dimer-reconstructed Si(100)-(2×1) surface with each dimer atom capped by one F, etch step (*Ge)2(*SiF)SiF + F(g) → Si-F-Si, with the radical bridging the two atoms whose bond has parted (F• breaking the Si-Si dimer bond; Ge in place of two of the site's Si neighbours), lateral cell area of 1.18 nm² by r2SCAN+rVV10 (remark: its electronic state is in doubt) -> zero-point correction to the reaction energy (from the separated reactants to the product) 0.06 eV
clean (10-10)-oriented AlN surface, reaction N2H4(g) → NH2* + NH2* (dissociative adsorption; NH2 goes to the Al atom and NH2 to the N atom) at two bonded surface atoms (bare Al and bare N), 1.23 nm² slab cell by r2SCAN+rVV10 (remark: one fragment hasn't reached its own site; other bonds change too) -> zero-point correction to the reaction energy (from the separated reactants to the product) 0.05 eV